- amorphous InGaZnO4 cooled from the melt at 3 K/ps, H atom (neighbours Zn at 1.74 Å (which has 4 O), In at 2.45 Å (5 O); nearest O at 2.28 and 2.50 Å) with the most spin in its sphere at interstitial H (charge 0; as H on metal; nearest metals Zn at 1.7 Å, In at 2.4 Å, Ga at 2.5 Å, Ga at 2.6 Å and In at 3.0 Å): DFT-r2SCAN (remark: a learned potential made the glass; this form is never the stable one in HSE06) s contribution to the local spin moment in the PAW sphere 0.249 electrons